Simulation summary

Calculations on the (010) surface of CaAl2O4 (P21/m) (7.5 Å film) with DFT-HSE06 yield a calculated band gap of 5.31 eV.